Simulation summary

HSE run on O vacancy with added H and F near the interface of nitrided SiO2 on the polar faces of 4H-SiC, d = 0.9 Å into nitrided a-SiO₂, interface 1 (4H-SiC Si face, (0001)) (remark: one site in one model; this method missed its lab check) finished: Et − Ev (+2/0), 4H-SiC = 0.61 eV
HISS run on substitutional C on the Si site near the Al₂O₃/4H-SiC(0001) interface, depth 3.4 Å in 4H-SiC from interface 1, Si-face (0001) 4H-SiC/Al₂O₃, 4-fold C-coordinated site (remark: one site in one model; a metastable level in HSE06; the same calculation in HSE06 missed its lab check) finished: Et − Ev (-1/-2), 4H-SiC = 3.63 eV